We ran PBEsol ΔSCF on r²SCAN+rVV10 geometries on a C atom (in C4H10AlO; bonded to 3 H and C; one of 2 alike) of reacted AlMe2(OiPr) (split into C4H10AlO (on W) and CH3 (on W)) on clean W(110) surface (coverage 0.88 × 10¹⁴ cm⁻²) (remark: its lab check passed, but had no case like this; other products may be lower) and found that its C 1s BE (vs. EF, one-point calibration to experiment) is 284.75 eV.
We ran r²SCAN ΔSCF on r²SCAN+rVV10 geometries on a C atom (in C4H10Ga; bonded to 2 H, C and Ga; C-C 1.53 Å, C-Ga 1.99 Å) of reacted GaEt3 (split into C4H10Ga (on O) and C2H5 (on Ga)) on clean a-InGaZnO4 slab (coverage 0.86 × 10¹⁴ cm⁻²) (remark: its lab check passed, but had no case like this; one small patch, and a learned potential made the glass; other products may be lower) and found that its C 1s binding energy (referenced to the vacuum level of the adsorbate-free surface, calibrated to one measured line) is 289.31 eV.
We ran HSE06 ΔSCF on r²SCAN+rVV10 geometries on a C atom (bonded to 2 O and C) of intact adsorbed acetic acid on amorphous Al2O3 with a surface fluorine density of 7.2 nm⁻² (coverage 0.90 × 10¹⁴ cm⁻²) (remark: its lab check passed, but had no case like this; one small patch, and a learned potential made the glass; the surface is metastable, as it has a lower form; less sure, as electrons probably drifted into a level that the hole pulls down) and found that its C 1s binding energy (referenced to the vacuum level of the adsorbate-free surface, calibrated to one measured line) is 297.04 eV.
When a C atom (bonded to 2 H, O and C) of intact adsorbed EtOH on Ir(111) surface with a 1/4 ML (2×2) oxygen overlayer in fcc hollow sites (coverage 0.98 × 10¹⁴ cm⁻²) is calculated with RPBE ΔSCF on r²SCAN+rVV10 geometries, the C 1s BE (vs. EF, one-point calibration to experiment) is 286.05 eV.
When a C atom (in C6H5S; bonded to 2 C and S, and to Ru of the surface) of reacted PhSH (split into C6H5S (on O and Ru) and H (on Ru)) on Ru(0001) surface with a 1/4 ML p(2×2) oxygen adlayer in hcp hollow sites (coverage 0.99 × 10¹⁴ cm⁻²) is calculated with RPBE ΔSCF on r²SCAN+rVV10 geometries (remark: its lab check passed, but had no case like this; other products may be lower), the C 1s BE (vs. EF, one-point calibration to experiment) is 284.24 eV.
We ran PBEsol ΔSCF on r²SCAN+rVV10 geometries on a C atom (bonded to O and W; one of 4 alike) of intact adsorbed W(CO)6 on bare NiAl(110) (coverage 1.08 per nm²) (remark: its lab check passed, but had no case like this; at best metastable, as a reacted form is lower) and found that its C 1s BE (vs. EF, one-point calibration to experiment) is 286.24 eV.
We ran r²SCAN ΔSCF on r²SCAN+rVV10 geometries on a C atom (in C8H24N4Ta; bonded to 3 H and N; one of 8 alike) of reacted Ta(NMe2)5 (split into C6H18N3Ta (on Si) and 2 × C2H6N (on Si)) on unpassivated silicon (100) in the p(2×2) tilted-dimer structure (coverage 0.85 × 10¹⁴ cm⁻²) (remark: its lab check passed, but had no case like this; other products may be lower) and found that its C 1s binding energy (referenced to the vacuum level of the adsorbate-free surface, calibrated to one measured line) is 291.36 eV.
When a C atom (bonded to 3 H and C; one of 2 alike) of intact adsorbed AlMe2(OiPr) on RuAl(110) (clean surface) (coverage 1.00 × 10¹⁴ cm⁻²) is calculated with r²SCAN ΔSCF on r²SCAN+rVV10 geometries (remark: its lab check passed, but had no case like this; at best metastable, as a reacted form is lower), the C 1s BE (vs. EF, one-point calibration to experiment) is 284.63 eV.
We ran PBEsol ΔSCF on r²SCAN+rVV10 geometries on a C atom (in C4H13N2OZr; bonded to 3 H and N; C-N 1.45 Å) of the adsorbed product of the step O-Zr(NMe2)3* + H2O → O-Zr(NMe2)2(OH)* + HNMe2 (earlier: Zr(NMe2)4 binds at O-H and loses NMe2 as HNMe2) on OH-terminated α-cristobalite SiO2(101) bearing 4.9 single Si–OH groups per square nanometer (coverage 0.61 × 10¹⁴ cm⁻²) (remark: its lab check passed, but had no case like this; the product may have lower forms) and found that its C 1s binding energy (referenced to the vacuum level of the adsorbate-free surface, calibrated to one measured line) is 291.62 eV.
We ran PBEsol ΔSCF on r²SCAN+rVV10 geometries on a C atom (bonded to 2 H, O and C) of gaseous ethoxytrimethylsilane (SiMe3(OEt)) (isolated molecule) and found that its binding energy Eb of the carbon 1s level with respect to the vacuum level on a scale anchored to one measured peak is 292.02 eV and its ΔBE(C 1s) vs. gas-phase CH4 (reference C bonded to 4 H) is 1.18 eV.
We ran r²SCAN ΔSCF on r²SCAN+rVV10 geometries on a C atom (in C5H13O2Si; bonded to 3 H and C) of the adsorbed product of the step O-H* + Si(nPr)(OMe)3 → O-Si(nPr)(OMe)2* + MeOH on hydroxylated m-HfO2(-111) with terminal and bridging OH coverages of 2.3 and 2.3 nm⁻² (coverage 0.76 × 10¹⁴ cm⁻²) (remark: its lab check passed, but had no case like this; the product may have lower forms) and found that its C 1s binding energy (referenced to the vacuum level of the adsorbate-free surface, calibrated to one measured line) is 289.91 eV.
When a C atom (bonded to H and 2 C; C-C 1.38 to 1.40 Å; one of 2 alike) of gaseous benzaldehyde (isolated molecule) is calculated with PBEsol ΔSCF on r²SCAN+rVV10 geometries, the binding energy Eb of the carbon 1s level with respect to the vacuum level on a scale anchored to one measured peak is 290.72 eV and the ΔBE(C 1s) vs. gas-phase CH4 (reference C bonded to 4 H) is -0.12 eV.